monoclinic O4RbTlW in C2/c by r²SCAN → calculated minimum direct energy gap 4.37 eV
ReAl6 in Cmcm by GGA-PBE → magnetic moment per atom 0.00 μB/atom
Li2Mg2Hg5Cd in P4/mmm by r²SCAN → magnetic moment per atom 0.00 μB/atom
trigonal tin antimonide in P-3m1 by r²SCAN+rVV10 → magnetic moment per atom 0.00 μB/atom
monoclinic bismuth tantalate in P2_1/c by r²SCAN → calculated band gap E_g 3.44 eV; vs experiment: BiTaO4 (phase not stated): band gap 2.6 eV
tetragonal GePt2 in I4/mmm by GGA-PBEsol → mean atomic volume 16.4 Å3/atom
ZnAs2 in Pna21 by r²SCAN+D4 → density ρ 5.17 g/cm^3, E_hull (compound itself excluded from the hull) 6 meV/atom; vs experiment: ZnAs2 (orthorhombic): density 5.08 g/cm³
trigonal Li5Pt3Sb3 in P3m1 by r²SCAN → density ρ 8.16 g/cm^3, E_hull (compound itself excluded from the hull) 62 meV/atom, E_coh 3.62 eV atom⁻¹, D(E_F) 0.18 per eV per atom